La₄N₂S₃ (Pnnm, No. 58), (100) surface, 10.2 Å thick film; PBE (remark: doubtful: the cells may differ in a second way, such as a distortion that only some of them made, so their differences needn't come from the stated change); electron affinity: 3.20 eV
Ga₂AlP₃ (P3m1, No. 156), (112̄0) surface, 7.8 Å thick film; PBE; electron affinity: 4.17 eV